{"compound": "wurtzite BeSe", "space_group": "P63mc", "system": "electrons", "method": "r2SCAN+SOC", "S at carrier concentration 1e+18 cm⁻³ and T = 300 K [μV/K]": -483, "S at carrier concentration 1e+19 cm⁻³ and T = 300 K [μV/K]": -296, "S at carrier concentration 1e+20 cm⁻³ and T = 300 K [μV/K]": -180, "S at carrier concentration 1e+21 cm⁻³ and T = 300 K [μV/K]": -85}
{"compound": "Bi10O12(SeO4)3", "space_group": "No. 5", "system": "CB electrons", "method": "r2SCAN+SOC", "S at carrier concentration 1e+18 cm⁻³ and T = 300 K [μV/K]": -527, "S at carrier concentration 1e+19 cm⁻³ and T = 300 K [μV/K]": -330, "S at carrier concentration 1e+20 cm⁻³ and T = 300 K [μV/K]": -145, "S at carrier concentration 1e+21 cm⁻³ and T = 300 K [μV/K]": -14}